## a-Al₀.₄₇Si₀.₃₅Ba₀.₁₈Ox
r2SCAN with HSE06's shift results
remark: a learned potential made the glass
computed Tauc band gap: 6.21 eV
refractive index at a wavelength of 633 nm: 1.603

## a-Sn₀.₆Zn₀.₂₉Mg₀.₁₁Ox
r2SCAN+rVV10 results
remark: a learned potential made the glass
mass density: 6.113 g/cm^3
modulus of elasticity in tension: 121 GPa
average coordination number of the cations: 5.35
avg. bond length: 2.047 angstrom
energy of formation from the elements: -1.82 eV per atom